Simulation summary

triclinic indium gallium phosphide (InGa5P6) (P1, triclinic), V_Ga^0 (site 4 of 5), supercell size: 24 atoms, reference: pure elements by rSCAN (remark: doubtful: it includes the strain energy of another functional's geometry) => E_f 4.71 eV
Sb4SeTe5 (P-1), neutral Sb interstitial, 30-atom cell, from the pure elements by r2SCAN+D3(BJ) (remark: doubtful) => E_f 2.23 eV